Simulation summary

| Crystal | Symmetry | Theory | Ba-site Vzz [×10²¹ V/m²] | Asymmetry parameter of the electric field gradient at Ba | Ba quadrupolar coupling constant CQ (absolute value) [MHz] | Highest NQR transition frequency for Ba [MHz] | Mg-site Vzz [×10²¹ V/m²] | Asymmetry parameter of the electric field gradient at Mg |
|---|---|---|---|---|---|---|---|---|
| orthorhombic BaMgHF3 | Cmcm, #63 | r2SCAN | 8.62 | 0.46 | 49.2 | 25.4 | 1.58 | 0.15 |